Computed values

crystal, space group, system, functional, density of states within about 0.2 eV of the Fermi energy [states/eV per atom], average Fermi velocity [10⁵ m/s], E(ε) − E(0) [meV atom⁻¹], shear stress [GPa]
delafossite PdCoO2, R-3m, +1.2% shear strain between [1-100] and [0001], GGA-PBEsol, 0.169, 5.061, 0.277, 0.729